DFT results

crystal; symmetry; functional; remark; alloy formation enthalpy from the Cm parent compounds In2GaAlO6 and Lu2GaAlO6 [meV per atom]
LuInGaAlO6; Cm, no. 8; SevenNet-0 (machine-learned potential); doubtful: the cell and its end members may not have kept one structure; -1.097